DFT results

PET-OMat-S (machine-learned potential) predicts that In₄NPAs₂ (space group R3m) has a lowest optical phonon at the zone centre (negative if imaginary) of 34.45 cm⁻¹.
PBEsol predicts that TaHf2NbGe4 (space group Pmmm) (+2.4% biaxial strain in the (001) plane) has a longest distance from Ge to its first shell of neighbours of 3.128 Å and a strain normal to the (001) plane of -2.301 %.